V_O near the a-HfO2/a-InGa3Zn2O8 interface, 5.5 Å into the amorphous HfO2 from interface 2, total charge 0, reaction: the O vacancy + H2 → 2 H on its cations / r2SCAN + transition-state theory with a kT/h prefactor (remark: one path at one site in one model; the H2 is bound to the site; may include a change elsewhere in the stack; more than one step, with one saddle converged; a lower spin state wasn't relaxed; not checked against measurements) / log10 kr (s⁻¹, ZPE-corrected, T = 125 °C) -15.5 / log10 kr (s⁻¹, ZPE-corrected, T = 400 °C) -3.7
Ga dangling bond (back-bonds to two As and one O) near Al2O3 on In0.5Ga0.5As(001) with a cation-terminated surface, 0.5 Å into the In0.5Ga0.5As from interface 2, the lower cation-terminated (001) face of In0.5Ga0.5As against Al2O3, total charge 0, reaction: Ga-H + HF → Ga-F + H2 / r2SCAN + transition-state theory with a kT/h prefactor (remark: one path at one site in one model; not checked against measurements) / log10 kr (s⁻¹, ZPE-corrected, T = 125 °C) 2.3 / log10 kr (s⁻¹, ZPE-corrected, T = 400 °C) 6.9
Si dangling bond (backed by two Si and one O) near the interface of SiO2 on Si(001) (model 3), 0.7 Å into the Si from interface 2, total charge 0, reaction: Si• + H2O → Si-OH + H / r2SCAN + transition-state theory with a kT/h prefactor (remark: one path at one site in one model; the released atom ends up bonded, not free; an end point may not be fully relaxed; not checked against measurements) / log10 kr (s⁻¹, ZPE-corrected, T = 125 °C) -1.7 / log10 kr (s⁻¹, ZPE-corrected, T = 400 °C) 4.5
V_O near the a-SiO2/a-InGaZnO4 interface, 3.1 Å into the amorphous InGaZnO4 from interface 2, total charge 0, reaction: the O vacancy + H2 → 2 H on its cations / r2SCAN+rVV10 + transition-state theory with a kT/h prefactor (remark: one path at one site in one model; an end point may not be fully relaxed; more than one step, with one saddle converged; the path dips below its end; not checked against measurements) / log10 kr (s⁻¹, ZPE-corrected, T = 125 °C) -0.5 / log10 kr (s⁻¹, ZPE-corrected, T = 400 °C) 5.2